Computed values

a Ti monomer on Ir(111) was studied in r2SCAN+rVV10, where its nearest Ir neighbor distance in the transition-state geometry of the most favorable hop equals 2.29 angstrom, its adatom height at the transition state of the easiest hop, relative to the clean surface's outermost atom equals 1.82 angstrom, its q_Bader(TS), lowest-barrier hop equals 1.33 e and its absolute Hirshfeld spin moment of the adatom at the saddle point of the easiest hop equals 0.00 Bohr magnetons.